DFT results

WMo2SnS8 (P3m1), Vac(S)^{0} (site 1 of 8), 36-atom cell | HSE06 (remark: doubtful: the cells may differ in a second way, such as a distortion that only some of them made, so their differences needn't come from the stated change) | density of states N(E) averaged over approximately EF ± 0.4 eV: 0.021 states/eV per atom
Ni2PdSn4 (P1) | MACE-MPA-0 (machine-learned potential) | V/N: 19.3 A^3/atom
LaO2 (P-1), Cl substituting for O (site 3 of 3), 1 in 18 | r2SCAN | lattice parameter a: 4.012 Å | unit cell dimension b: 6.082 Å | cell length c: 7.132 Å | average bond length at the dopant site (4 nearest neighbors): 2.902 Å | change in average atomic volume: 3.254 %
Ru7Ir5 (P3m1) | mBEEF (remark: doubtful: it includes the strain energy of another functional's geometry) | heat of formation: -0.01 eV per atom
Sc2Pd2Pb (P4/mbm) | r2SCAN | calculated E_gap: 0.00 eV
MgZrPdZn(110) surface (F-43m), 18.3 Å film | r2SCAN | density of states N(E) averaged over approximately EF ± 0.2 eV: 0.504 states/eV per atom
BaZn2Al4Ga (Immm) | PBEsol | density of states N(E) averaged over approximately EF ± 0.4 eV: 0.287 states/eV per atom | mixing enthalpy with respect to Immm BaZn2Al5 and Immm BaZn2Ga5: 4.991 meV/atom
TaNbCSe2 (P3m1), 2D sheet, 1 layer | r2SCAN+D3(BJ) (remark: doubtful: the differences between the cells may be largely numerical noise or rounding) | workfunction: 5.15 eV
Sr4Pd2LiCuAs4 (Imm2) | r2SCAN | heat of formation: -1.08 eV per atom
CaGa4O7 (C2/c), Hg(Ga) (site 2 of 2), 1 in 8 | PBEsol+D3(BJ) (remark: doubtful: it includes the strain energy of another functional's geometry) | substitution energy: 6.14 eV
Rh5Co8Ni3 (P3m1) | LDA (VWN) | density of states N(E) averaged over approximately EF ± 0.4 eV: 1.243 states/eV per atom | spin polarization near the Fermi level: -23.48 % | max. atomic spin moment ms: 1.792 Bohr magnetons
IrCo8 (I4/mmm) | HSEsol | calculated E_gap: 0.00 eV
TaNbMo2S8 (Pmm2), neutral S interstitial, 24-atom cell | HSE06+D3(BJ) | density of states N(E) averaged over approximately EF ± 0.4 eV: 0.125 states/eV per atom
Si4Ge3Sn (C2) | vdW-DF3-opt2 | calculated energy gap between occupied and unoccupied states: 0.000 eV
CaNiIn2, (001) thin film, about 8 Å thick, with Sn for the outermost In | LDA | density of states N(E) averaged over approximately EF ± 0.2 eV: 0.695 states/eV per atom
KScTi2O6(001) surface (C2/c), 5.9 Å film | WC (remark: doubtful: it includes the strain energy of another functional's geometry) | E_surf: 0.49 J/m2